formula & symmetry & functional & result \\
\hline
KCo$_{4}$(PO$_{4}$)$_{3}$ & Pnnm & r2SCAN+U & c-axis hole effective mass 6.2 m_e; a-axis hole effective mass 42 m_e \\
GaAsO$_{4}$ (gallium arsenate) & I$\bar{4}$ & r2SCAN meta-GGA & hole effective mass in the ab plane 7.2 m_e; c-axis hole effective mass 7.7 m_e \\
TlV$_{2}$S$_{4}$ & Imm2 & r2SCAN meta-GGA & c-axis hole effective mass 2.4 m_e; m$_{h}$* along b 2.5 m_e; a-axis hole effective mass 4.3 m_e \\
MoO$_{2}$F$_{2}$ (molybdenum difluoride dioxide) & Pmc2$_{1}$ & r2SCAN+rVV10 & m$_{h}$* along b 1.0 m_e; c-axis hole effective mass 1.7 m_e \\
LiBaHf$_{2}$F$_{11}$ & I4/m & r2SCAN meta-GGA & hole effective mass in the ab plane 15 m_e; c-axis hole effective mass 5.5 m_e \\
Sr$_{3}$NiRu$_{2}$O$_{9}$ & P$\bar{3}$m1 & r2SCAN+U & hole effective mass in the ab plane 2.6 m_e \\
GaUI$_{4}$ & C2/m & r2SCAN+rVV10 & m$_{h}$* along b 2.7 m_e; hole mass 3° off the c-axis 24 m_e \\
NaBC$_{6}$H$_{3}$F$_{5}$ & P2$_{1}$ & r2SCAN+rVV10 & effective mass of holes at 2° to the bc-plane normal 1.9 m_e; m$_{h}$* along b 12 m_e; hole mass 2° off the c-axis 15 m_e \\
LiCuMnCl$_{6}$ & P4$_{2}$nm & r2SCAN+U & hole effective mass in the ab plane 3.6 m_e; c-axis hole effective mass 1.4 m_e \\
MgMnSb$_{2}$S$_{4}$Br$_{2}$ & C2/m & r2SCAN+rVV10 & m$_{h}$* along b 2.2 m_e; effective hole mass m$_{h}$ along the reciprocal axis a* 2.9 m_e; c-axis hole effective mass 11 m_e \\
Rb$_{2}$MnGeS$_{4}$ & Fddd & r2SCAN+rVV10 & a-axis hole effective mass 15 m_e; m$_{h}$* along b 24 m_e; c-axis hole effective mass 30 m_e \\
Li$_{2}$PbGeBr$_{6}$ & R3 & r2SCAN+rVV10 & hole effective mass in the ab plane 1.4 m_e; c-axis hole effective mass 1.3 m_e \\
CsDy$_{2}$Ag$_{3}$Te$_{5}$ & Cmcm & r2SCAN+rVV10 & a-axis hole effective mass 0.18 m_e; c-axis hole effective mass 0.61 m_e; m$_{h}$* along b 1.4 m_e \\
CuMgF$_{4}$ & I4/mcm & r2SCAN meta-GGA & hole effective mass in the ab plane 14 m_e \\
Ba$_{6}$N$_{3}$HCl$_{2}$ & P$\bar{3}$m1 & r2SCAN+rVV10 & hole effective mass in the ab plane 2.1 m_e; c-axis hole effective mass 3.3 m_e \\
LiLaP$_{4}$O$_{12}$ (lithium lanthanum tetraphosphate) & C2/c & r2SCAN meta-GGA & m$_{h}$* along b 27 m_e; hole effective mass along a direction 24° from [101] 29 m_e; hole effective mass along a direction 10° from [10$\bar{1}$] 45 m_e \\
NaMg$_{2}$In$_{2}$Cl$_{7}$ & C2/m & r2SCAN+rVV10 & m$_{h}$* along b 0.95 m_e; a-axis hole effective mass 1.2 m_e \\
Rb2Mg2HF5 & P4/mmm & r2SCAN meta-GGA & hole effective mass in the ab plane 2.0 m_e; c-axis hole effective mass 4.7 m_e \\
HgNiPaSe$_{3}$ & P$\bar{1}$ & r2SCAN+rVV10 & hole effective mass along a direction 6° from [110] 1.3 m_e; effective mass of holes at 19° to the bc-plane normal 3.1 m_e; hole eff. mass (6° from ab-plane normal) 14 m_e \\
Ba2CoSi2O7 & P-421m & r2SCAN+U & hole effective mass in the ab plane 11 m_e \\
In2TiF8 & C2/m & r2SCAN+U+rVV10 & c-axis hole effective mass 0.72 m_e; m$_{h}$* along b 2.3 m_e; effective hole mass m$_{h}$ along the reciprocal axis a* 32 m_e \\
KCe$_{2}$Br$_{6}$ & C2/m & r2SCAN+U & effective mass of holes at 6° to the a-axis 43 m_e \\
FeSn$_{3}$(PO$_{4}$)$_{6}$ & R3 & r2SCAN+U & hole effective mass in the ab plane 26 m_e; c-axis hole effective mass 33 m_e \\
Mg(ClO$_{4}$)$_{2}$·2H$_{2}$O & C2/m & r2SCAN+rVV10 & m$_{h}$* along b 3.4 m_e; m$_{h}$* (⊥ ab plane) 10 m_e; a-axis hole effective mass 30 m_e \\
Ba$_{2}$OBrF & P3m1 & r2SCAN+rVV10 & hole effective mass in the ab plane 5.4 m_e; c-axis hole effective mass 18 m_e \\
Tl2PdF6 & P-3m1 & r2SCAN meta-GGA & hole effective mass in the ab plane 1.9 m_e; c-axis hole effective mass 2.5 m_e \\
YAl$_{2}$N$_{3}$ & Cmc2$_{1}$ & r2SCAN meta-GGA & c-axis hole effective mass 1.1 m_e; m$_{h}$* along b 1.4 m_e; a-axis hole effective mass 2.2 m_e \\
Er2Cu2O5 & Pna21 & r2SCAN meta-GGA & c-axis hole effective mass 10 m_e; a-axis hole effective mass 11 m_e; m$_{h}$* along b 18 m_e \\
(NH4)2BeF4 & Pnma & r2SCAN+rVV10 & a-axis hole effective mass 12 m_e; c-axis hole effective mass 47 m_e \\
C$_{11}$H$_{17}$NO$_{4}$ & Cc & r2SCAN+rVV10 & effective hole mass m$_{h}$ along the reciprocal axis a* 3.1 m_e; c-axis hole effective mass 19 m_e; m$_{h}$* along b 42 m_e \\
C$_{6}$H$_{18}$N$_{4}$O$_{4}$ & P2$_{1}$/c & r2SCAN+rVV10 & hole eff. mass (3° from ab-plane normal) 8.6 m_e; m$_{h}$* along b 10 m_e \\
C30H28N2O4 & P-1 & r2SCAN+rVV10 & a-axis hole effective mass 3.2 m_e \\